{"formula": "monoclinic zirconia", "sg": "P21/c", "case": "vanadium replacing zirconium, spin-1 center in the -1 charge state, symmetry close to C1", "xc": "r2SCAN on HSE06 geometries", "spin population summed over all O atoms [electrons]": 0.09, "spin population summed over all V atoms [electrons]": 1.87, "spin population summed over all Zr atoms [electrons]": 0.04}